First-principles data

Au2HgSiS3Te (#8)
functional: PBEsol
average Hg-site bond length (6 nearest neighbors): 2.892 Å

PbHg5Se6 (#12)
functional: PBEsol
average Hg-site bond length (6 nearest neighbors): 2.858 Å